DFT results

When MoRu2IrO8 [Pmmm] is calculated with PBE, the formation energy from the elements is -1.19 eV/atom.
When HfSnSi2O8 [Immm] is calculated with MACE-MPA-0 (machine-learned potential), the formation energy from the elements is -2.63 eV/atom.
When LaScAl2O6 [R32] is calculated with WC, the CBM effective mass is 2.16 m_0.
We ran revPBE+D3(BJ) on romarchite (stannous oxide) (+1.6% biaxial strain in the (001) plane) (remark: without LO-TO splitting) and found that its highest Γ-point phonon frequency is 506 cm⁻¹.
We ran LDA on CaZnC2O6 [R-3] and found that its CBM effective mass is 1.02 m_0.
We ran PET-MAD-S 1.6 (machine-learned potential) on YSc2In2N5 [Imm2] and found that its Hill-averaged shear modulus GH is 114.8 GPa, its Young's modulus (Voigt–Reuss–Hill average) is 285.3 GPa, its νH is 0.242, its polycrystalline longitudinal sound velocity is 7.280 km s⁻¹, its S-wave velocity of the polycrystalline material is 4.245 km s⁻¹ and its Debye temperature derived from elastic moduli is 604.5 K.
When Hf2Ti2AlN5 [Imm2] is calculated with MACE-MPA-0 (machine-learned potential), the incompressibility is 259 GPa.
We ran vdW-DF-cx on ordered GeSe0.75Te0.25 [Pm] (-2% biaxial strain in the (001) plane) (remark: doubtful: the gap is so narrow that the bands may be crossed or inverted) and found that its theoretical minimum vertical band gap is 0.658 eV.
We ran PBE on Nb3N2 [R-3m] and found that its mean atomic volume is 12.6 Å3/atom.
We ran r²SCAN on CSi9 [I-4] (remark: without LO-TO splitting) and found that its highest Γ-point phonon frequency is 688 cm⁻¹.
When ordered RuGe0.25Si0.75 [R3] (+1.5% uniaxial strain along [0001]) is calculated with revPBE, the theoretical energy gap is 0.16 eV.
We ran PBEsol on GaAlNSb [R3m] (remark: doubtful) and found that its density of states N(E) averaged over approximately EF ± 0.2 eV is 0.346 states/eV per atom.
When ordered Mg0.5Zn0.5O [R3m] (-4.5% biaxial strain in the (0001) plane, other dimensions held) is calculated with PBE, the static dielectric constant is 6.8.
When CoPtCu [P3m1] (+4.5% biaxial strain in the (0001) plane, other dimensions held) is calculated with PBE, the magnetic moment is 0.68 Bohr magnetons per atom.
We ran HSE06 on MgPb2S2Se [Imm2] (+1% biaxial strain in the (100) plane) and found that its theoretical minimum vertical band gap is 1.719 eV.
When CoPt2RuSi4 [Pm] (at 6 GPa) is calculated with r²SCAN, the longest Si–X distance (X = first-shell neighbor) is 2.836 Å and the volumetric strain is -2.725 %.